Simulation summary

With r²SCAN, we obtain for Y₄GaTe₃ (Cmcm, No. 63) a density of 6.01 g/cm3, a ΔE vs. competing phases of 55 meV per atom, an atomisation energy per atom of 4.63 eV per atom and a total DOS at the Fermi energy of 0.55 per eV per atom. With r²SCAN, we obtain for Cs₂Na₁₀Pt₁₃Cu₁₀ (C2/m, No. 12) an elastic shear modulus of 24 GPa and a tensile modulus of 57 GPa.